First-principles data

aminated m-HfO$_2$(001) with 3.8 bridging NH$_2$/nm² and 3.8 bridging OH/nm², F atom (bonded to Mo, and to Hf of the surface; one of 2 alike) of intact adsorbed MoF6, 0.95 nm⁻² coverage by r2SCAN ΔSCF on r2SCAN+rVV10 geometries (remark: its lab check passed, but had no case like this; the surface is metastable, as it has a lower form; at best metastable, as a reacted form is lower) -> core-level F 1s binding energy (from the vacuum level of the adsorbate-free surface, calibrated to one measured line) 689.30 eV